With HSE06, we obtain for TlNiInBr6 (space group P312, trigonal) a calculated minimum direct band gap of 3.12 eV and a calculated band gap including spin-orbit coupling of 2.95 eV.

With r2SCAN, we obtain for Ba2Au7In (space group P-4m2, tetragonal) a calculated band gap E_g of 0.00 eV.

With r2SCAN, we obtain for VFe4Sn (space group F-43m, cubic) an average volume of vanadium atoms by Bader partitioning of 12.1 Å3, an average volume of iron atoms by Bader partitioning of 12.9 Å3 and an average volume of tin atoms by Bader partitioning of 19.8 Å3.

Calculations on Gd4NiO4Se4 (space group C2/m, monoclinic) with r2SCAN yield a NN Ni–O separation of 2.02 Å, a NN Gd–O separation of 2.22 Å, a d_NN(Se–Se) of 2.41 Å and a NN Ni–Se separation of 2.66 Å.